{"formula": "Zn13Al2 intermetallic", "sg": "R-3m", "xc": "GGA-PBEsol", "DOS near E_F (about ±0.4 eV) [states/eV per atom]": 0.299}
{"formula": "Ti5Cu", "sg": "Cmmm", "case": "Pt substituting for Cu, 1 in 6", "xc": "HSE", "DOS near E_F (about ±0.4 eV) [states/eV per atom]": 0.863}
{"formula": "WSe6ICl6", "sg": "P-1", "xc": "rVV10", "DOS near E_F (about ±0.4 eV) [states/eV per atom]": 0.559}
{"formula": "Ta2WVS8", "sg": "P3m1", "xc": "r2SCAN+D3(BJ)", "remark": "doubtful: the cells may be in different spin or electronic states, so their differences needn't come from the stated change", "DOS near E_F (about ±0.4 eV) [states/eV per atom]": 0.289, "spin polarization P close to the Fermi level [%]": -21.83}
{"formula": "anti-ThCr2Si2-type BiLa2O2", "case": "Bi-site Fe, dopant: Fe, 20%", "xc": "LDA+U", "DOS near E_F (about ±0.4 eV) [states/eV per atom]": 0.387, "spin polarization P close to the Fermi level [%]": -46.35, "total spin moment per cell [μ_B]": 3.088, "highest spin moment of any atom [μ_B]": 3.478}
{"formula": "D024 Pt3Ti", "sg": "P63/mmc", "case": "Pt-site Na (site 1 of 2), dopant: Na, 8.33%", "xc": "r²SCAN", "remark": "doubtful: the average over energy may be far from the value at the Fermi level itself, and can even change the other way", "DOS near E_F (about ±0.4 eV) [states/eV per atom]": 0.485}
{"formula": "WSi4C5", "sg": "R3m", "case": "neutral O at an interstitial site, supercell of 40 atoms", "xc": "GFN1-xTB (tight binding)", "DOS near E_F (about ±0.4 eV) [states/eV per atom]": 0.143}
{"formula": "TiCoSi (titanium cobalt silicide)", "sg": "P-62m", "case": "Ti-site vanadium, substituted fraction x = 1/9", "xc": "GGA-PBEsol", "DOS near E_F (about ±0.4 eV) [states/eV per atom]": 0.749, "spin polarization P close to the Fermi level [%]": 3.66, "total spin moment per cell [μ_B]": 1.42, "highest spin moment of any atom [μ_B]": 0.551}
{"formula": "Y2FeIrGa4 intermetallic", "sg": "Amm2", "case": "neutral Ir-on-Y antisite (next to 2 Fe, 10 Ga, 3 Ir and 2 Y), supercell of 32 atoms", "xc": "GGA-PBEsol", "remark": "not the ground state", "DOS near E_F (about ±0.4 eV) [states/eV per atom]": 0.684, "spin polarization P close to the Fermi level [%]": -30.67, "total spin moment per cell [μ_B]": 6.213, "highest spin moment of any atom [μ_B]": 1.749}
{"formula": "C15 V2Ta", "case": "vanadium-site Zn, substituted fraction x = 1/16", "xc": "BEEF-vdW", "DOS near E_F (about ±0.4 eV) [states/eV per atom]": 0.985}
{"formula": "D0c AlPt3", "case": "Al-site Ga, substituted fraction x = 1/8", "xc": "optB88-vdW", "DOS near E_F (about ±0.4 eV) [states/eV per atom]": 0.510}
{"formula": "Sc2Rh4Cu2B (scandium rhodium copper boride)", "sg": "I4/mmm", "case": "B-site C, substituted fraction x = 1/4", "xc": "HSE", "DOS near E_F (about ±0.4 eV) [states/eV per atom]": 0.172}
{"formula": "Sc3SiTe2", "sg": "C2/m", "case": "Si-site Sn, substituted fraction x = 1/6", "xc": "HSE12s", "DOS near E_F (about ±0.4 eV) [states/eV per atom]": 0.326}
{"formula": "W3Mo5", "sg": "Im-3m", "case": "neutral Mo vacancy (next to 2 Mo and 6 W), 32-atom cell", "xc": "GGA-PBEsol", "DOS near E_F (about ±0.4 eV) [states/eV per atom]": 0.545}
{"formula": "Sc12In3Sn intermetallic", "sg": "P4/mmm", "case": "In-site Mg (site 1 of 2), substituted fraction x = 1/6", "xc": "HSE", "DOS near E_F (about ±0.4 eV) [states/eV per atom]": 1.220}
{"formula": "Mo3WCr9 intermetallic", "sg": "R3m", "xc": "HSEsol", "DOS near E_F (about ±0.4 eV) [states/eV per atom]": 0.669, "ΔE_mix vs. R-3m W4Cr9 and R-3m Mo4Cr9 [meV atom⁻¹]": 0.764}
{"formula": "Ti2RuAu intermetallic", "sg": "P4/mmm", "case": "Ti-site Zr, substituted fraction x = 1/16", "xc": "rev-vdW-DF2", "DOS near E_F (about ±0.4 eV) [states/eV per atom]": 0.937}
{"formula": "MgLa2Ge2 (magnesium lanthanum germanide)", "sg": "P4/mbm", "xc": "rev-vdW-DF2", "DOS near E_F (about ±0.4 eV) [states/eV per atom]": 0.406}
{"formula": "Zr3TiMo2N6 (zirconium titanium molybdenum nitride)", "sg": "C2/m", "xc": "OFR2", "DOS near E_F (about ±0.4 eV) [states/eV per atom]": 0.414}
{"formula": "Hf6TiN7", "sg": "R-3", "case": "neutral N vacancy (next to 5 Hf and 1 Ti), 28-atom cell", "xc": "HSE", "DOS near E_F (about ±0.4 eV) [states/eV per atom]": 0.297}
{"formula": "L12 Ir3Ta", "case": "Ta-site Mn, substituted fraction x = 1/8", "xc": "MS-B86bl", "DOS near E_F (about ±0.4 eV) [states/eV per atom]": 0.505, "spin polarization P close to the Fermi level [%]": 15.00, "total spin moment per cell [μ_B]": 3.645, "highest spin moment of any atom [μ_B]": 3.715}
{"formula": "Ta5Nb3Co8 intermetallic", "sg": "Cm", "xc": "GGA-PBEsol", "DOS near E_F (about ±0.4 eV) [states/eV per atom]": 0.725, "ΔE_mix vs. Cmcm TaCo and Cmcm NbCo [meV atom⁻¹]": 0.340}
{"formula": "ScRhAu2", "sg": "P4/mmm", "xc": "r2SCAN+SOC", "DOS near E_F (about ±0.4 eV) [states/eV per atom]": 0.170}
{"formula": "Pt2Ni3Cu2Al7", "sg": "Amm2", "xc": "vdW-DF2", "DOS near E_F (about ±0.4 eV) [states/eV per atom]": 0.266}
{"formula": "Mg4Au2Zn intermetallic", "sg": "R-3m", "case": "Zn-site In, substituted fraction x = 1/7", "xc": "DFT-LDA", "DOS near E_F (about ±0.4 eV) [states/eV per atom]": 0.287}
{"formula": "HfZrTaSi6", "sg": "P2", "case": "W substituting for Ta, 1 in 4", "xc": "TM", "DOS near E_F (about ±0.4 eV) [states/eV per atom]": 0.268}
{"formula": "La3YSb3Bi", "sg": "Immm", "xc": "GGA-PBEsol", "remark": "doubtful: the average over energy may be far from the value at the Fermi level itself, and can even change the other way", "DOS near E_F (about ±0.4 eV) [states/eV per atom]": 0.202}
{"formula": "Ti3GaC (titanium gallium carbide)", "sg": "C2/m", "xc": "HSE", "DOS near E_F (about ±0.4 eV) [states/eV per atom]": 0.480}
{"formula": "MoCuAl4 intermetallic", "sg": "P4/mmm", "xc": "vdW-DF3-opt2", "DOS near E_F (about ±0.4 eV) [states/eV per atom]": 0.512}
{"formula": "La2Ni9Si (lanthanum nickel silicide)", "sg": "Cmmm", "xc": "vdW-DF3-opt2", "DOS near E_F (about ±0.4 eV) [states/eV per atom]": 0.928}
{"formula": "Ca2AuCu3Ge4 (calcium gold copper germanide)", "sg": "P-4m2", "xc": "HSE", "DOS near E_F (about ±0.4 eV) [states/eV per atom]": 0.316}
{"formula": "Sc4Ag2InAl intermetallic", "sg": "R-3m", "case": "neutral Ag-on-Sc antisite (next to 4 Ag, 3 Al, 1 In and 6 Sc), supercell of 32 atoms", "xc": "r2SCAN+SOC", "DOS near E_F (about ±0.4 eV) [states/eV per atom]": 0.708}